First-principles data

compound; case; method; remark; core-level C 1s binding-energy shift (relative to C bonded to H, N and 2 C in gaseous SiH3(NiPr2), 1.47, 1.53 and 1.53 Å from its heavy neighbours, after adding the adsorbate-free surface's work function) [eV]
clean Ru(0001); "C atom (bonded to H, N and 2 C; C-N 1.48 Å, C-C 1.52 to 1.53 Å) of intact adsorbed SiH3(NiPr2), adsorption density 0.99 nm⁻²"; PBEsol ΔSCF on r2SCAN+rVV10 geometries; "not checked against measurements; at best metastable, as a reacted form is lower"; -0.95